{"formula": "TaMo3S6Se2", "sg": "#187", "xc": "DFT-LDA", "electronic density of states near the Fermi level (within about 0.4 eV) [states/eV per atom]": 0.216}
{"formula": "Y2Pt2Bi", "sg": "P4/mbm", "case": "neutral Pt-on-Y antisite, 30-atom cell", "xc": "r2SCAN meta-GGA", "electronic density of states near the Fermi level (within about 0.4 eV) [states/eV per atom]": 0.434}
{"formula": "Sc6AsP2Sb3", "sg": "#12", "xc": "r2SCAN meta-GGA", "electronic density of states near the Fermi level (within about 0.4 eV) [states/eV per atom]": 0.197, "ω_max(Γ) of the simulation cell [cm⁻¹]": 289.6, "mixing energy relative to Sc2AsSb and Sc2PSb in the R-3m structure [meV atom⁻¹]": 1.731}
{"formula": "Co25Pb2", "sg": "#71", "case": "near configuration", "xc": "r2SCAN meta-GGA", "electronic density of states near the Fermi level (within about 0.4 eV) [states/eV per atom]": 0.808, "spin polarisation near the Fermi level [%]": -63.25, "max. atomic spin moment ms [μ_B]": 2.003}
{"formula": "YbCo2", "sg": "Fd-3m", "case": "neutral Co vacancy, 24-atom cell", "xc": "DFT (PBEsol)", "remark": "doubtful", "electronic density of states near the Fermi level (within about 0.4 eV) [states/eV per atom]": 2.961, "total magnetic moment per cell [μ_B]": 19.75}
{"formula": "NpOI", "sg": "#129", "case": "point defect Te_I, 1 of 8 replaced", "xc": "LDA+U", "remark": "doubtful", "electronic density of states near the Fermi level (within about 0.4 eV) [states/eV per atom]": 0.390, "spin polarisation near the Fermi level [%]": 94.61}
{"formula": "Y2AuIn8", "sg": "#65", "case": "neutral point defect Y_In (site 3 of 3), periodic cell with 33 atoms", "xc": "HSE06 hybrid DFT", "electronic density of states near the Fermi level (within about 0.4 eV) [states/eV per atom]": 0.357}
{"formula": "SrCu2O3", "sg": "#59", "case": "point defect As_O (6-fold site), 1 of 24 replaced", "xc": "HSE06 hybrid DFT", "electronic density of states near the Fermi level (within about 0.4 eV) [states/eV per atom]": 0.219}
{"formula": "tau4-FeAl3Si2", "sg": "#60", "case": "point defect Ge_Si, 1 of 8 replaced", "xc": "r2SCAN meta-GGA", "electronic density of states near the Fermi level (within about 0.4 eV) [states/eV per atom]": 0.246}
{"formula": "Ca3Pt6PdB2", "sg": "#12", "xc": "r2SCAN+SOC", "electronic density of states near the Fermi level (within about 0.4 eV) [states/eV per atom]": 0.258}
{"formula": "Mo3VS4Te4", "sg": "#6", "case": "point defect I_Te (site 3 of 4), 1 of 8 replaced", "xc": "rVV10", "electronic density of states near the Fermi level (within about 0.4 eV) [states/eV per atom]": 0.480}
{"formula": "AlB2-type TiB2", "case": "point defect Se_B, 1 of 16 replaced", "xc": "HSE06 hybrid DFT", "electronic density of states near the Fermi level (within about 0.4 eV) [states/eV per atom]": 0.231}
{"formula": "A15 Nb3Al", "case": "point defect Au_Nb, 1 of 24 replaced", "xc": "MS-B86bl", "electronic density of states near the Fermi level (within about 0.4 eV) [states/eV per atom]": 1.013}
{"formula": "MgSnIn4S8", "sg": "R3m", "case": "Si substituting for In (4-fold site), 1 in 8", "xc": "r2SCAN+D3(BJ)-ATM+SOC", "electronic density of states near the Fermi level (within about 0.4 eV) [states/eV per atom]": 0.164}
{"formula": "La8GeSe7", "sg": "#139", "case": "neutral point defect H_i, periodic cell with 32 atoms", "xc": "SG4", "electronic density of states near the Fermi level (within about 0.4 eV) [states/eV per atom]": 0.524}
{"formula": "Li2NiIn", "sg": "#216", "case": "point defect Co_Ni, with 12.5% cobalt", "xc": "r2SCAN meta-GGA", "electronic density of states near the Fermi level (within about 0.4 eV) [states/eV per atom]": 0.441, "spin polarisation near the Fermi level [%]": -0.75, "total magnetic moment per cell [μ_B]": 1.882, "max. atomic spin moment ms [μ_B]": 1.828}
{"formula": "Zr6GaBi", "sg": "Pm-3", "case": "Y substituting for Zr, 1 in 24", "xc": "HSE06 hybrid DFT", "electronic density of states near the Fermi level (within about 0.4 eV) [states/eV per atom]": 0.934}
{"formula": "CdSn2Te3", "sg": "#139", "xc": "DFT (PBEsol)", "electronic density of states near the Fermi level (within about 0.4 eV) [states/eV per atom]": 0.232}
{"formula": "CaPd6As4", "sg": "#187", "case": "neutral point defect Va_As (6-fold site), periodic cell with 33 atoms", "xc": "r2SCAN meta-GGA", "electronic density of states near the Fermi level (within about 0.4 eV) [states/eV per atom]": 0.516}
{"formula": "SnSi5", "sg": "#156", "case": "point defect Ge_Si (site 5 of 10), 1 of 30 replaced", "xc": "DFT (PBEsol)", "electronic density of states near the Fermi level (within about 0.4 eV) [states/eV per atom]": 0.111}
{"formula": "rock-salt ScSe", "sg": "#225", "case": "point defect Ta_Sc, 1 of 16 replaced", "xc": "r2SCAN+SOC", "electronic density of states near the Fermi level (within about 0.4 eV) [states/eV per atom]": 0.596}
{"formula": "Pd2SnSe3", "sg": "#147", "case": "neutral point defect Pd_i, periodic cell with 36 atoms", "xc": "rev-vdW-DF2", "electronic density of states near the Fermi level (within about 0.4 eV) [states/eV per atom]": 0.520}
{"formula": "Nb3Au2", "sg": "#139", "case": "point defect Lu_Nb (next to 5 Au and 9 Nb), 1 of 15 replaced", "xc": "HSE06 hybrid DFT", "electronic density of states near the Fermi level (within about 0.4 eV) [states/eV per atom]": 0.521}
{"formula": "Cr12Ga2Sn", "sg": "#87", "xc": "r2SCAN meta-GGA", "electronic density of states near the Fermi level (within about 0.4 eV) [states/eV per atom]": 0.612, "mixing energy relative to Cr4Sn and Cr4Ga in the I4/m structure [meV atom⁻¹]": 0.975}
{"formula": "SrScSb", "sg": "#129", "case": "point defect Ti_Sc, 1 of 8 replaced", "xc": "HSE06 hybrid DFT", "electronic density of states near the Fermi level (within about 0.4 eV) [states/eV per atom]": 0.491, "spin polarisation near the Fermi level [%]": 19.80, "total magnetic moment per cell [μ_B]": 0.938, "max. atomic spin moment ms [μ_B]": 1.922}
{"formula": "TaRhNiZn", "sg": "I-4m2", "case": "W substituting for Ta, 1 in 8", "xc": "HSE06 hybrid DFT", "remark": "doubtful: the average over energy may be far from the value at the Fermi level itself, and can even change the other way", "electronic density of states near the Fermi level (within about 0.4 eV) [states/eV per atom]": 0.310}
{"formula": "LaPt4Ga6", "sg": "#187", "xc": "OFR2", "electronic density of states near the Fermi level (within about 0.4 eV) [states/eV per atom]": 0.379}
{"formula": "Ta2WMo2", "sg": "#42", "case": "neutral point defect Ta_W, periodic cell with 35 atoms", "xc": "DFT (PBEsol)", "electronic density of states near the Fermi level (within about 0.4 eV) [states/eV per atom]": 0.624}
{"formula": "Sc3Pd12Sb", "sg": "P4/mmm", "case": "neutral Pd-on-Sc antisite (site 2 of 2), 32-atom cell", "xc": "r2SCAN+D3(BJ)-ATM", "electronic density of states near the Fermi level (within about 0.4 eV) [states/eV per atom]": 0.611}
{"formula": "Y4Ni2SnGe4", "sg": "#2", "case": "point defect Ga_Ge (8-fold site), 1 of 12 replaced", "xc": "HSE06 hybrid DFT", "electronic density of states near the Fermi level (within about 0.4 eV) [states/eV per atom]": 0.281}
{"formula": "Ni6Zn2Ge", "sg": "P-62m", "case": "neutral O interstitial, 27-atom cell", "xc": "r2SCAN+rVV10", "electronic density of states near the Fermi level (within about 0.4 eV) [states/eV per atom]": 0.784}
{"formula": "PtAgCu5Al", "sg": "#160", "xc": "r2SCAN meta-GGA", "electronic density of states near the Fermi level (within about 0.4 eV) [states/eV per atom]": 0.336}